Formula & Symmetry & System & Method & Result & observed \\
\hline
indium monosulfide & No. 58 & +0.5% uniaxial strain along [001] & TASK & electron effective mass 0.56 mₑ & unstrained InS (orthorhombic, Pnnm): electron mass 0.4 m_e \\
ditellurium iodide & No. 12 & +2.25% shear strain between [001] and [010] & rev-vdW-DF2 & energy relative to the unstrained structure 0.812 meV/atom; shearing stress 0.305 GPa & - \\
Hg$_4$SrAs$_2$ & No. 166 & - & mBEEF & calculated energy band gap 0.00 eV & - \\
TaW$_3$Ir$_2$ & No. 65 & - & MACE-MPA-0 (machine-learned potential) & E$_f$ -0.18 eV per atom & - \\